{"formula": "AlGa₃In₃As₇", "sg": "R3m", "xc": "PET-MAD-S 1.6 (machine-learned potential)", "elastic modulus C44 [GPa]": 28.80, "Voigt-Reuss-Hill Poisson ratio ν_VRH": 0.273, "Vickers hardness (empirical model) [GPa]": 4.841, "longitudinal sound speed in the polycrystalline material [km s⁻¹]": 4.442, "transverse elastic wave velocity in the polycrystal [km s⁻¹]": 2.484, "Debye temperature from elastic constants [K]": 280.7}
{"formula": "Hg2Zn5STe6", "sg": "R3m", "xc": "DFT-PBEsol", "elastic modulus C44 [GPa]": 17.79, "Voigt-Reuss-Hill Poisson ratio ν_VRH": 0.323, "longitudinal sound speed in the polycrystalline material [km s⁻¹]": 3.428, "transverse elastic wave velocity in the polycrystal [km s⁻¹]": 1.754, "Debye temperature from elastic constants [K]": 191.7}
{"formula": "Hg₆S₄SeTe", "sg": "P3m1", "xc": "DFT-PBEsol", "elastic modulus C44 [GPa]": 11.75, "Voigt-Reuss-Hill Poisson ratio ν_VRH": 0.378, "longitudinal sound speed in the polycrystalline material [km s⁻¹]": 3.061, "transverse elastic wave velocity in the polycrystal [km s⁻¹]": 1.357, "Debye temperature from elastic constants [K]": 151.3}
{"formula": "PtRu₃Sc₂", "sg": "R3̄m", "xc": "SevenNet-l3i5 (machine-learned potential)", "elastic modulus C44 [GPa]": 37.98, "Voigt-Reuss-Hill Poisson ratio ν_VRH": 0.384, "longitudinal sound speed in the polycrystalline material [km s⁻¹]": 5.055, "transverse elastic wave velocity in the polycrystal [km s⁻¹]": 2.192, "Debye temperature from elastic constants [K]": 288.1}
{"formula": "AgPd₃Ta₂", "sg": "P4mm", "xc": "MACE-MPA-0 (machine-learned potential)", "remark": "doubtful: the cell is unstable against strain in DFT", "elastic modulus C44 [GPa]": 90.84, "Voigt-Reuss-Hill Poisson ratio ν_VRH": 0.366}
{"formula": "AlSr₂O₄", "sg": "I4/mmm", "xc": "DFT-PBEsol", "elastic modulus C44 [GPa]": 54.62, "Voigt-Reuss-Hill Poisson ratio ν_VRH": 0.288, "longitudinal sound speed in the polycrystalline material [km s⁻¹]": 6.370, "transverse elastic wave velocity in the polycrystal [km s⁻¹]": 3.475, "Debye temperature from elastic constants [K]": 495.4}
{"formula": "W₅Ti₂", "sg": "R3̄m", "xc": "PET-OMAD-S (machine-learned potential)", "elastic modulus C44 [GPa]": 65.65, "Voigt-Reuss-Hill Poisson ratio ν_VRH": 0.362, "longitudinal sound speed in the polycrystalline material [km s⁻¹]": 4.544, "transverse elastic wave velocity in the polycrystal [km s⁻¹]": 2.115, "Debye temperature from elastic constants [K]": 283.8}
{"formula": "PtV₄", "sg": "R3̄m", "xc": "PET-OMat-S (machine-learned potential)", "elastic modulus C44 [GPa]": 88.29, "Voigt-Reuss-Hill Poisson ratio ν_VRH": 0.343, "longitudinal sound speed in the polycrystalline material [km s⁻¹]": 5.548, "transverse elastic wave velocity in the polycrystal [km s⁻¹]": 2.712, "Debye temperature from elastic constants [K]": 378.7}
{"formula": "NaRhF6", "sg": "R-3", "xc": "CHGNet 0.3.0 (machine-learned potential)", "elastic modulus C44 [GPa]": 9.09, "Voigt-Reuss-Hill Poisson ratio ν_VRH": 0.368, "longitudinal sound speed in the polycrystalline material [km s⁻¹]": 2.851, "transverse elastic wave velocity in the polycrystal [km s⁻¹]": 1.304, "Debye temperature from elastic constants [K]": 176.9}
{"formula": "SrSiSO₆", "sg": "P312", "xc": "SevenNet-l3i5+D3(BJ) (machine-learned potential)", "elastic modulus C44 [GPa]": 51.74, "Voigt-Reuss-Hill Poisson ratio ν_VRH": 0.278, "longitudinal sound speed in the polycrystalline material [km s⁻¹]": 7.549, "transverse elastic wave velocity in the polycrystal [km s⁻¹]": 4.188, "Debye temperature from elastic constants [K]": 622.3}
{"formula": "In5Ga2AsSb6", "sg": "R3m", "xc": "PET-OMAD-S (machine-learned potential)", "elastic modulus C44 [GPa]": 19.77, "Voigt-Reuss-Hill Poisson ratio ν_VRH": 0.292, "Vickers hardness (empirical model) [GPa]": 3.289, "longitudinal sound speed in the polycrystalline material [km s⁻¹]": 3.622, "transverse elastic wave velocity in the polycrystal [km s⁻¹]": 1.964, "Debye temperature from elastic constants [K]": 205.7}
{"formula": "ScLuCS", "sg": "R3m", "xc": "PET-OMat-S (machine-learned potential)", "elastic modulus C44 [GPa]": 87.77, "Voigt-Reuss-Hill Poisson ratio ν_VRH": 0.203, "longitudinal sound speed in the polycrystalline material [km s⁻¹]": 5.880, "transverse elastic wave velocity in the polycrystal [km s⁻¹]": 3.591, "Debye temperature from elastic constants [K]": 464.4}
{"formula": "SnIrZrLi", "sg": "F4̄3m", "xc": "DFT (LDA)", "elastic modulus C44 [GPa]": 112.8, "Voigt-Reuss-Hill Poisson ratio ν_VRH": 0.285, "longitudinal sound speed in the polycrystalline material [km s⁻¹]": 5.177, "transverse elastic wave velocity in the polycrystal [km s⁻¹]": 2.837, "Debye temperature from elastic constants [K]": 371.9}
{"formula": "Zn₃Mg₃S₄Te₂", "sg": "P3m1", "xc": "PET-OMat-S (machine-learned potential)", "elastic modulus C44 [GPa]": 15.75, "Voigt-Reuss-Hill Poisson ratio ν_VRH": 0.318, "longitudinal sound speed in the polycrystalline material [km s⁻¹]": 4.553, "transverse elastic wave velocity in the polycrystal [km s⁻¹]": 2.354, "Debye temperature from elastic constants [K]": 268.8}
{"formula": "GaIn₂PAs₂", "sg": "P3m1", "xc": "DFT-PBEsol", "elastic modulus C44 [GPa]": 28.72, "Voigt-Reuss-Hill Poisson ratio ν_VRH": 0.280, "Vickers hardness (empirical model) [GPa]": 4.861, "longitudinal sound speed in the polycrystalline material [km s⁻¹]": 4.489, "transverse elastic wave velocity in the polycrystal [km s⁻¹]": 2.482, "Debye temperature from elastic constants [K]": 280.0}
{"formula": "Mg4S2SeTe", "sg": "I-42m", "xc": "MACE-MPA-0 (machine-learned potential)", "elastic modulus C44 [GPa]": 24.54, "Voigt-Reuss-Hill Poisson ratio ν_VRH": 0.338, "longitudinal sound speed in the polycrystalline material [km s⁻¹]": 4.988, "transverse elastic wave velocity in the polycrystal [km s⁻¹]": 2.465, "Debye temperature from elastic constants [K]": 275.1}
{"formula": "Al₂Pt₂Ba", "sg": "I4/mmm", "xc": "SevenNet-0 (machine-learned potential)", "elastic modulus C44 [GPa]": 25.12, "Voigt-Reuss-Hill Poisson ratio ν_VRH": 0.396, "longitudinal sound speed in the polycrystalline material [km s⁻¹]": 3.227, "transverse elastic wave velocity in the polycrystal [km s⁻¹]": 1.341, "Debye temperature from elastic constants [K]": 163.1}
{"formula": "AgPt₂Nb", "sg": "P4/mmm", "xc": "DFT-PBEsol", "elastic modulus C44 [GPa]": 65.54, "polarization-averaged intraband plasma energy [eV]": 4.526, "Drude plasma frequency for light polarized in the basal plane [eV]": 4.137, "ω_p ∥ c [eV]": 5.218, "ρ_0λ averaged over transport directions [10⁻¹⁶ Ω m²]": 10.96, "(ρλ)_ab [10⁻¹⁶ Ω m²]": 13.58}
{"formula": "AgCaSrBa₂", "sg": "P4/mmm", "xc": "PET-OMat-S (machine-learned potential)", "elastic modulus C44 [GPa]": 7.69, "Voigt-Reuss-Hill Poisson ratio ν_VRH": 0.278, "longitudinal sound speed in the polycrystalline material [km s⁻¹]": 2.685, "transverse elastic wave velocity in the polycrystal [km s⁻¹]": 1.489, "Debye temperature from elastic constants [K]": 132.5}
{"formula": "Au₂Na₃Br", "sg": "P4/mmm", "xc": "MACE-MPA-0 (machine-learned potential)", "elastic modulus C44 [GPa]": 8.45, "Voigt-Reuss-Hill Poisson ratio ν_VRH": 0.290, "longitudinal sound speed in the polycrystalline material [km s⁻¹]": 2.449, "transverse elastic wave velocity in the polycrystal [km s⁻¹]": 1.332, "Debye temperature from elastic constants [K]": 154.6}
{"formula": "Cu₂YMg", "sg": "P4/mmm", "xc": "PET-OMat-S (machine-learned potential)", "elastic modulus C44 [GPa]": 32.95, "Voigt-Reuss-Hill Poisson ratio ν_VRH": 0.316, "longitudinal sound speed in the polycrystalline material [km s⁻¹]": 4.190, "transverse elastic wave velocity in the polycrystal [km s⁻¹]": 2.174, "Debye temperature from elastic constants [K]": 274.1}
{"formula": "Hg3ZnSeTe3", "sg": "R3m", "xc": "PET-OMAD-S (machine-learned potential)", "elastic modulus C44 [GPa]": 12.02, "Voigt-Reuss-Hill Poisson ratio ν_VRH": 0.362, "longitudinal sound speed in the polycrystalline material [km s⁻¹]": 2.901, "transverse elastic wave velocity in the polycrystal [km s⁻¹]": 1.350, "Debye temperature from elastic constants [K]": 143.4}
{"formula": "CdHgSSe", "sg": "P6₃mc", "xc": "DFT-PBEsol", "elastic modulus C44 [GPa]": 12.99, "Voigt-Reuss-Hill Poisson ratio ν_VRH": 0.374, "longitudinal sound speed in the polycrystalline material [km s⁻¹]": 3.390, "transverse elastic wave velocity in the polycrystal [km s⁻¹]": 1.522, "Debye temperature from elastic constants [K]": 171.0}
{"formula": "Ge₅SnN₈", "sg": "R3̄m", "xc": "PET-MAD-S 1.6 (machine-learned potential)", "elastic modulus C44 [GPa]": 140.3, "Voigt-Reuss-Hill Poisson ratio ν_VRH": 0.214, "Vickers hardness (empirical model) [GPa]": 23.34, "longitudinal sound speed in the polycrystalline material [km s⁻¹]": 7.939, "transverse elastic wave velocity in the polycrystal [km s⁻¹]": 4.791, "Debye temperature from elastic constants [K]": 721.0}
{"formula": "V₂Sr₃O₆", "sg": "I4/mmm", "xc": "PET-OMat-S (machine-learned potential)", "elastic modulus C44 [GPa]": 41.92, "Voigt-Reuss-Hill Poisson ratio ν_VRH": 0.354, "longitudinal sound speed in the polycrystalline material [km s⁻¹]": 5.618, "transverse elastic wave velocity in the polycrystal [km s⁻¹]": 2.671, "Debye temperature from elastic constants [K]": 366.3}
{"formula": "In₅N₄As", "sg": "I4̄m2", "xc": "PET-OMAD-S (machine-learned potential)", "elastic modulus C44 [GPa]": 42.79, "Voigt-Reuss-Hill Poisson ratio ν_VRH": 0.363, "Vickers hardness (empirical model) [GPa]": 4.894, "longitudinal sound speed in the polycrystalline material [km s⁻¹]": 4.764, "transverse elastic wave velocity in the polycrystal [km s⁻¹]": 2.208, "Debye temperature from elastic constants [K]": 284.6}
{"formula": "Zn₃Cd₂Te₅", "sg": "R3m", "xc": "PET-OMAD-S (machine-learned potential)", "elastic modulus C44 [GPa]": 15.78, "Voigt-Reuss-Hill Poisson ratio ν_VRH": 0.317, "longitudinal sound speed in the polycrystalline material [km s⁻¹]": 3.441, "transverse elastic wave velocity in the polycrystal [km s⁻¹]": 1.782, "Debye temperature from elastic constants [K]": 190.2}
{"formula": "In₈As₇Sb", "sg": "P4̄m2", "xc": "DFT-PBEsol", "elastic modulus C44 [GPa]": 33.21, "Voigt-Reuss-Hill Poisson ratio ν_VRH": 0.299, "Vickers hardness (empirical model) [GPa]": 3.760, "longitudinal sound speed in the polycrystalline material [km s⁻¹]": 3.937, "transverse elastic wave velocity in the polycrystal [km s⁻¹]": 2.107, "Debye temperature from elastic constants [K]": 228.2}
{"formula": "Mo₂VNb", "sg": "F4̄3m", "xc": "DFT-PBEsol", "elastic modulus C44 [GPa]": 61.87, "polarization-averaged intraband plasma energy [eV]": 7.722, "ρ_0λ averaged over transport directions [10⁻¹⁶ Ω m²]": 6.345, "Voigt-Reuss-Hill Poisson ratio ν_VRH": 0.343, "longitudinal sound speed in the polycrystalline material [km s⁻¹]": 6.152, "transverse elastic wave velocity in the polycrystal [km s⁻¹]": 3.007}
{"formula": "K2BaPtO4", "sg": "I-4m2", "xc": "MACE-MPA-0 (machine-learned potential)", "elastic modulus C44 [GPa]": 8.30, "Voigt-Reuss-Hill Poisson ratio ν_VRH": 0.320, "longitudinal sound speed in the polycrystalline material [km s⁻¹]": 3.686, "transverse elastic wave velocity in the polycrystal [km s⁻¹]": 1.896, "Debye temperature from elastic constants [K]": 239.4}
{"formula": "TiAg₃LiSe₄", "sg": "P4̄3m", "xc": "LDA+U", "elastic modulus C44 [GPa]": 10.87, "Voigt-Reuss-Hill Poisson ratio ν_VRH": 0.343, "longitudinal sound speed in the polycrystalline material [km s⁻¹]": 3.231, "transverse elastic wave velocity in the polycrystal [km s⁻¹]": 1.580, "Debye temperature from elastic constants [K]": 184.4}
{"formula": "Cr₂TiSiC₄", "sg": "P3m1", "xc": "SevenNet-0 (machine-learned potential)", "remark": "doubtful: it relaxed to a cell whose proportions differ from the given one's by over 8%", "elastic modulus C44 [GPa]": 21.54, "Voigt-Reuss-Hill Poisson ratio ν_VRH": 0.433, "longitudinal sound speed in the polycrystalline material [km s⁻¹]": 7.805, "transverse elastic wave velocity in the polycrystal [km s⁻¹]": 2.675, "Debye temperature from elastic constants [K]": 410.2}